Calculated properties

We ran r²SCAN on Sc2ZrCo (space group Cmcm) and found that its n(Sc 3d) per atom summed over filled states is 1.8, its occupied Sc 3d band center relative to the Fermi level is -1.40 eV, its n(Zr 4d) per atom summed over filled states is 3.3, its occupied Zr 4d band center relative to the Fermi level is -1.57 eV, its n(Co 3d) per atom summed over filled states is 8.0 and its occupied Co 3d band center relative to the Fermi level is -1.88 eV.